Computed values

Compound; Space group; System; Functional; Shortest oxygen-ruthenium distance [Å]
Ru; P63/mmc; Mn-O pair (Mn on Ru's site and interstitial O), 96-site supercell, 1.80 Å apart, sharing no host neighbours, O beside 3 Ru; r2SCAN; 1.90